When PbZrPI (R3m, rhombohedral) is calculated with LDA, the calculated band gap is 0.00 eV.

When TaAl5 (R32) is calculated with TM, the density of states within about 0.2 eV of the Fermi level is 0.219 states/eV per atom.

When C6H18BGaO (P2_1/c, monoclinic) (under an applied pressure of 2 GPa) is calculated with HSE06+D3, the longest distance from O to its first shell of neighbours is 1.448 Å and the change in volume is -12.80 %.

When LuNiP2 (P4/nmm, tetragonal) is calculated with PBEsol, the volume is 15.1 Å³ per atom.